reaction TiF4* + Si* → TiF3* + SiF* on Si/Ti-terminated C54-TiSi2(131) (axes a < b < c) by rev-vdW-DF2 → length of the breaking Ti-F bond in the transition state 3.51 Å, length of the forming F-Si bond in the transition state 2.34 Å, imaginary frequency of the transition state (magnitude, rigid slab) 106 cm^-1, q$_{ads}$(TS), net Bader charge -0.63 e, zero-point vibrational energy correction to the forward reaction barrier -0.02 eV